Calculated properties

GaNdSrO4 in Cmcm, no. 63, (010) facet, against: CdTe / band alignment in G0W0 (on r²SCAN's bands) (remark: about 1.7 eV less on a face of like energy; the crystal distorts in a learned potential; 4f levels left out) / E_CBM − E_CBM(CdTe) for the most stable facet in G₀W₀: 3.95 eV